{"compound": "VLa2CdO6", "space_group": "R-3", "system": "on the lattice of MgLa2VO6", "method": "r2SCAN meta-GGA", "frequency of the lowest Γ-point optical mode (negative values denote imaginary frequencies) [1/cm]": -49.50}
{"compound": "Pb5Se4Te", "space_group": "R3m", "method": "PET-OMat-S (machine-learned potential)", "frequency of the lowest Γ-point optical mode (negative values denote imaginary frequencies) [1/cm]": 22.71}
{"compound": "GaInS2", "space_group": "R3m", "method": "SevenNet-l3i5+D3(BJ) (machine-learned potential)", "frequency of the lowest Γ-point optical mode (negative values denote imaginary frequencies) [1/cm]": 47.02}
{"compound": "sodium tetrafluoroaurate(III)", "space_group": "I4/mcm", "method": "HSE06 hybrid DFT", "frequency of the lowest Γ-point optical mode (negative values denote imaginary frequencies) [1/cm]": 50.83}
{"compound": "AlBP2", "space_group": "R3m", "system": "at 4 GPa", "method": "PET-OMat-S+D3(BJ) (machine-learned potential)", "frequency of the lowest Γ-point optical mode (negative values denote imaginary frequencies) [1/cm]": 144.9, "lattice thermal conductivity at 300 K, averaged over x, y and z [W/(m·K)]": 76.93, "κL (⊥ c, 300 K) [W/(m·K)]": 77.57, "lattice contribution to the c-axis thermal conductivity at 300 K [W/(m·K)]": 75.63, "lattice thermal conductivity (κxx + κyy + κzz)/3 at 300 K with one isotope per element [W/(m·K)]": 77.91}
{"compound": "L12 Pd3Ti", "system": "+1.5% biaxial strain in the (111) plane", "method": "DFT (PBEsol)", "frequency of the lowest Γ-point optical mode (negative values denote imaginary frequencies) [1/cm]": 129.7}
{"compound": "Cs3AuO", "space_group": "Pm-3m", "method": "SevenNet-0 (machine-learned potential)", "frequency of the lowest Γ-point optical mode (negative values denote imaginary frequencies) [1/cm]": 23.02}
{"compound": "AlVO4", "space_group": "F-43m", "method": "DFT (PBEsol)", "frequency of the lowest Γ-point optical mode (negative values denote imaginary frequencies) [1/cm]": 18.28, "average electronic part of the relative permittivity": 2.567, "static refractive index n(0) averaged over directions": 1.602, "ne − no": 0.000}
{"compound": "ZnInAs2", "space_group": "P2/m", "method": "DFT (PBEsol)", "frequency of the lowest Γ-point optical mode (negative values denote imaginary frequencies) [1/cm]": 54.53}
{"compound": "Ag2NbZr3", "space_group": "P4/mmm", "method": "MACE-MPA-0 (machine-learned potential)", "frequency of the lowest Γ-point optical mode (negative values denote imaginary frequencies) [1/cm]": 62.37}
{"compound": "AgScSe2", "space_group": "I-42d", "system": "on the lattice of AgInSe2", "method": "r2SCAN meta-GGA", "frequency of the lowest Γ-point optical mode (negative values denote imaginary frequencies) [1/cm]": 27.26}
{"compound": "orthorhombic palladium monosilicide", "system": "-3.6% biaxial strain in the (100) plane, other dimensions held", "method": "PET-OMat-S (machine-learned potential)", "frequency of the lowest Γ-point optical mode (negative values denote imaginary frequencies) [1/cm]": 96.68}
{"compound": "GaIn2AsSb2", "space_group": "I-4m2", "method": "DFT-LDA", "frequency of the lowest Γ-point optical mode (negative values denote imaginary frequencies) [1/cm]": 44.41}
{"compound": "rubidium aluminate", "space_group": "I-42d", "method": "MACE-MPA-0 (machine-learned potential)", "frequency of the lowest Γ-point optical mode (negative values denote imaginary frequencies) [1/cm]": 62.02}
{"compound": "Mg2Hg2S3Te", "space_group": "Cmmm", "method": "AM05", "frequency of the lowest Γ-point optical mode (negative values denote imaginary frequencies) [1/cm]": 45.20}
{"compound": "Ga3P2Sb", "space_group": "I-4m2", "system": "at 1.5 GPa", "method": "DFT (PBEsol)", "frequency of the lowest Γ-point optical mode (negative values denote imaginary frequencies) [1/cm]": 58.18, "lattice thermal conductivity at 300 K, averaged over x, y and z [W/(m·K)]": 22.80, "κL (⊥ c, 300 K) [W/(m·K)]": 26.24, "lattice thermal conductivity (κxx + κyy + κzz)/3 at 300 K with one isotope per element [W/(m·K)]": 23.66}
{"compound": "SnPt2HfCa", "space_group": "I-4m2", "method": "r2SCAN meta-GGA", "frequency of the lowest Γ-point optical mode (negative values denote imaginary frequencies) [1/cm]": 80.43}
{"compound": "AuMoTiHf", "space_group": "P4mm", "method": "MACE-MPA-0 (machine-learned potential)", "frequency of the lowest Γ-point optical mode (negative values denote imaginary frequencies) [1/cm]": 81.77}
{"compound": "α-B", "space_group": "R-3m", "system": "+0.75% uniaxial strain along [11-20]", "method": "r2SCAN meta-GGA", "frequency of the lowest Γ-point optical mode (negative values denote imaginary frequencies) [1/cm]": 486.6, "average electronic part of the relative permittivity": 9.014, "static refractive index n(0) averaged over directions": 3.002, "experiment": "unstrained B (beta-rhombohedral, R-3m): electronic permittivity = 8.4 (polycrystal, short-wavelength side of the 21 um absorption band); unstrained B (β-rhombohedral, R-3m): refractive index = 3.3 (at 500 nm)"}
{"compound": "TlTeS", "space_group": "P1", "system": "+0.75% biaxial strain in the (001) plane", "method": "r2SCAN meta-GGA", "frequency of the lowest Γ-point optical mode (negative values denote imaginary frequencies) [1/cm]": 32.80}
{"compound": "NiMn2Cr", "space_group": "P4/mmm", "method": "optPBE-vdW", "remark": "doubtful", "frequency of the lowest Γ-point optical mode (negative values denote imaginary frequencies) [1/cm]": 177.0}
{"compound": "AlWO4", "space_group": "C2/m", "system": "-2% biaxial strain in the (001) plane", "method": "HSE06 hybrid DFT", "frequency of the lowest Γ-point optical mode (negative values denote imaginary frequencies) [1/cm]": 159.7}
{"compound": "In2Ga3AsBi4", "space_group": "Imm2", "method": "PET-OMat-S (machine-learned potential)", "remark": "metallic, and in good metals electrons carry most of the heat; the lattice part leaves out scattering by electrons, so may be too high", "frequency of the lowest Γ-point optical mode (negative values denote imaginary frequencies) [1/cm]": 22.38, "lattice thermal conductivity at 300 K, averaged over x, y and z [W/(m·K)]": 2.949, "lattice thermal conductivity (κxx + κyy + κzz)/3 at 300 K with one isotope per element [W/(m·K)]": 2.953}
{"compound": "AgTiZr", "space_group": "I4mm", "system": "+1% uniaxial strain along [100]", "method": "r2SCAN meta-GGA", "frequency of the lowest Γ-point optical mode (negative values denote imaginary frequencies) [1/cm]": 122.3}